Simulation summary

Calculations on hydrogen at an interstitial site near the junction of orthorhombic-phase HfO2(100) and amorphous SiO2 (1.9 Å inside a-SiO2 from interface 1, coordinated by 1 O (q = +1) or 1 Si (q = -1)) with HISS (remark: one site in one model; a metastable level in HSE06; the H stays a proton, with its electrons on the stack's own atoms; its depth differs with its charge; the same calculation in HSE06 missed its lab check) yield a thermodynamic transition level (0/-1) with respect to the valence band maximum of orthorhombic HfO2 of 3.19 eV.